amorphous HfO₂ surface at a coverage of 6.7 F atoms per nm², surface Hf atom (bonded to 5 O, F and H; 3.4 Å below the adsorbate-free surface's top heavy atom) beside intact adsorbed SiHMe3, 0.84 nm⁻² coverage
functional: r2SCAN ΔSCF on r2SCAN+rVV10 geometries
remark: its lab check passed, but had no case like this; one small patch, and a learned potential made the glass; the surface is metastable, as it has a lower form; less sure for a transition metal in a compound
Hf 4f7/2 relative binding energy (substrate line set to zero): 0.62 eV
Hf 4f7/2 XPS shift due to initial-state effects, measured from the substrate's own peak: 0.58 eV
final-state relaxation term in BE(Hf 4f7/2) − BE(substrate Hf 4f7/2): 0.04 eV

4H-SiC (P6₃mc, No. 186), chlorine-phosphorus pair (Cl_C–P_Si), 4H polytype, charge +1, spin 1/2, on the hexagonal site of C and the hexagonal site of Si, about Cs symmetry, nucleus: Cl with 3 Si at 2.20 to 2.46 Å, part of the defect, 2.46 Å from the atom with the most spin
functional: DD-PBE0 on HSE06 geometries
remark: the isotropic part lacks core polarization
Fermi contact term for ³⁵Cl: 71.6 MHz
b(³⁵Cl) (with A∥ = a + 2b): 2.23 MHz